{"compound": "pristine W(110) against a methylated amorphous SiO₂ model of SiOCH bearing 2.8 Si-CH₃ and 1.4 OH groups per nm²", "system": "initial uptake of bis(ethylcyclopentadienyl)ruthenium after the inhibitor (dimethylamino)trimethylsilane (100 Pa; a layer with a one-molecule gap in each cell wherever it stays, which leaves SiOCH with none), 10 Pa precursor partial pressure", "method": "transition-state theory on rev-vdW-DF2//r2SCAN+rVV10 (no better than guessing on published processes)", "remark": "this method missed its lab check on sticking probabilities; first steps on ideal surfaces, not a film's selectivity; one patch of a glass that a learned potential made; the slab may have a lower form; this approach missed its lab check on selectivity; uptake on SiOCH may be too high; uptake on W(110) may be too high", "orders of magnitude by which uptake on W(110) is faster than on SiOCH at 250 °C": 17.8, "orders of magnitude by which uptake on W(110) is faster than on SiOCH at 350 °C": 15.0}